| compound | space group | system | theory | remark | result |
|---|---|---|---|---|---|
| PrFeO4 | P21/c | - | r²SCANh | 4f moments left out | maximum local moment m_max 2.32 μ_B; magnetization 0.00 T; energy of the lowest non-ferromagnetic order relative to the ferromagnetic state -21 meV per magnetic atom |
| Tl2Pt3Sb2O12 | C2/m | (001) surface | r²SCAN+rVV10 | - | surface energy σ 0.12 J/m^2 |
| (0001) Pb2SrGe2O7 surface | R-3c | - | r2SCAN meta-GGA | - | ionization energy 5.94 eV |
| Ba6Sr4Mg2Ga2OsTa2W3O30 | P3m1 | - | r²SCAN+U, of the electrons alone, at long wavelengths | - | birefringence magnitude 0.061; index of refraction 2.141 |
| CrAgS2 | R3m | - | r2SCAN meta-GGA | - | E_form -0.73 eV atom⁻¹ |
| CaGa3N3 | R3m | - | HSE06 hybrid DFT | - | calculated smallest valence-to-conduction band separation at the same k-point 2.46 eV; calculated electronic band gap E_g with SOC included 2.46 eV |
| IrSbS3 | Pnma | - | HSE06+D3 | - | magnetization M 0.00 μ_B/atom |
| Ge5Si3Se8S8 | P222 | - | HSEsol | - | magnetization M 0.00 μ_B/atom |
| BiNd2O2 | P-3m1 | - | r²SCAN+rVV10 | - | cell volume per atom 21.7 Å3/atom |
| Ta4Tl3O12 | R-3m | - | r2SCAN meta-GGA | - | bulk modulus 129 GPa |
| Ir7SnCuBi4Se11 | R3 | temperature: 600, bands: hse06, carriers: electrons, doping: 19 | strained cells' levels (r²SCAN, without spin-orbit coupling) | - | electron deformation potential 3.6 eV |
| (100) AlAsO4 surface | Cmmm | - | r2SCAN meta-GGA | - | ionization energy 7.94 eV |
| AlTeBr | Pnnm | - | r²SCAN+rVV10 | - | cell volume per atom 31.8 Å3/atom |
| (120) Al2MgSiP4 surface | Pmn21 | - | r²SCAN+rVV10 | - | surface energy σ 1.00 J/m^2 |
| Ti4La4BaO15 | P-3 | - | r2SCAN meta-GGA | - | bulk modulus 144 GPa |
| K2MgTe2 | Cmc21 | - | r²SCAN+rVV10 | - | largest squared coupling factor of the longitudinal thickness mode 4.0 %; maximum longitudinal piezoelectric strain coefficient 16.9 pC/N; maximum longitudinal piezoelectric stress coefficient 0.26 C/m²; highest e31,f of a substrate-clamped film 0.24 C/m²; largest g_33 over all crystal orientations 243.9 mV m/N; max. harvester FoM e31,f²/ε 0.9 GPa |